Simulation summary

Task: estimate the GFN1-xTB (tight binding) result for SiGe (P6_3/mmc, no. 194).
Answer: volume 18.6 Å³/atom

Task: estimate the LDA result for W3MoO12 (P4/mmm, no. 123).
Answer: lattice constant a 7.571 Å, lattice constant c 3.786 Å, density 6.423 g/cm³, mean distance to the nearest neighbour 1.891 Å, shortest distance from O to its first shell of neighbours 1.887 Å and longest distance from O to its first shell of neighbours 1.899 Å

Task: estimate the EAM (force field) result for TiMo2Ni9 (R3m, no. 160).
Answer: volume 12.0 Å³/atom

Q: What does r²SCAN give for ZrGeHf2O8 (P3, no. 143) (P = 8 GPa)?
A: The lattice constant a is 5.064 Å, the lattice constant c is 10.41 Å, the density is 4.662 g/cm³, the mean distance to the nearest neighbour is 1.831 Å and the mean distance from the Hf site to its 4 nearest neighbours is 1.914 Å.

Task: estimate the PBE result for Si3CO8 (Cmmm).
Answer: calculated band gap 2.07 eV

Task: estimate the PET-OMat-S (machine-learned potential) result for ZrTiWN3 (P3m1, no. 156).
Answer: shear modulus (Hill average) 104.8 GPa, Young's modulus (Hill average) 280.4 GPa, elastic constant C11 412.6 GPa, elastic constant C12 189.6 GPa, elastic constant C13 256.2 GPa and elastic constant C33 361.1 GPa

Task: estimate the PBE result for Li2PbNb2O7 (I4/mmm, no. 139) (remark: without LO-TO splitting).
Answer: top optical phonon 763 cm-1

Q: What does PBEsol give for HfTaSi4 (F222, no. 22) (remark: doubtful: it includes the strain energy of another functional's geometry)?
A: The energy of formation is -0.58 eV/atom.